Simulation summary

According to PBEsol + dilute-defect thermodynamics, an osmium antisite on the aluminum site (Os(Al)) in Al3Os2 (I4/mmm, No. 139) (Al 2a site) (remark: not checked against measurements) has an E_f,eff (low T, stoichiometric composition) of 1.37 eV.

At the PBE0-D3(BJ)//ωB97X-D3(BJ) level, the pre-reactive complex for the oxidative addition reaction Rh(CH2CHCH2)(CO) + CH3CH2I → Rh(CH2CHCH2)(C2H5)I(CO) in the gas phase (S = 0) (remark: not checked against measurements) shows an enthalpy at 298 K with respect to the infinitely separated reactants of -106.8 kJ mol⁻¹.

At the PBE0-D3(BJ) level, gaseous Ga(iPr-fmd)3 (iPr-fmd: N,N'-diisopropylformamidinato) shows a shortest Ga-N distance, centre to ligand of 2.053 Å, a longest Ga-N bond length, centre to ligand of 2.102 Å, a central Ga atomic charge from intrinsic atomic orbitals of 0.86 e and a Bader charge of the central Ga atom of 1.85 e.

According to rev-vdW-DF2//r2SCAN+rVV10, the etch step (*Si)2(*SiF)Si• + HBr(g) → (*Si)2(*SiF)SiBr + H(g) (the dangling bond taking Br from HBr) on Si(100)-(2×1), with one F on each dimer atom (1.18 nm² cell) (remark: not checked against measurements) has an adsorption energy E_ads prior to reaction, with negative values for exothermic adsorption of -0.27 eV, a ΔE_rxn (separated reactants → separated products) of 0.46 eV, a ΔE_rxn (separated reactants → adsorbed products, before desorption) of 0.41 eV and a product desorption energy of 0.05 eV.